Calculated properties

ωB97M-V//r²SCAN+rVV10 run on clean SnO2(110) (rutile), reaction Sn* + 2 GaCl3(g) → [2 Ga in Sn's place, with 2 Cl adsorbed]* + SnCl4(g) at a top Sn atom (originally bonded to 5 O), 1.29 nm² surface cell (remark: not checked against measurements; sensitive to the slab's thickness; the new atom lies far from the old one's site) finished: reaction energy of the conversion = -2.76 eV
HSE06-D3(BJ)//r²SCAN+rVV10 run on Cu2O (111) surface, no adsorbates, reaction Cu* + Ga(CH3)3(g) → [1 Ga in Cu's place, with 2 CH3 adsorbed]* + Cu(CH3)(g) at a top Cu atom (originally bonded to 1 O), 1.24 nm² surface cell (remark: not checked against measurements) finished: reaction energy of the conversion = -0.21 eV